We ran hybrid DFT (HSE06) on TiAg3 [P63/mmc] (+1% biaxial strain in the (0001) plane) and found that its density of states within about 0.2 eV of the Fermi level is 0.434 states/eV per atom, its spin polarisation near the Fermi level is 11.24 % and its largest spin moment on one atom is 1.572 μB.
Experimentally, AgAlS2 (I-42d) has a refractive index of 2.3 (chalcopyrite). When chalcopyrite silver aluminium sulfide [I4̄2d] is calculated with HSE06+BSE, the refractive index at 589 nm with excitons is 2.513.